DFT results

Calculations on ordered In0.2Ga0.4Al0.4Sb [Imm2] with GGA-PBE yield an a-axis lattice constant of 4.460 Å, a length of lattice vector b of 22.27 Å, a c-axis length of 6.304 Å, a D_calc of 4.864 g/cm³ and an avg. NN distance r_NN of 2.708 Å.

Calculations on EuPbSiO4 [P212121] with PBE+U yield an a-axis lattice constant of 5.901 Å, a length of lattice vector b of 7.324 Å and a c-axis length of 9.832 Å.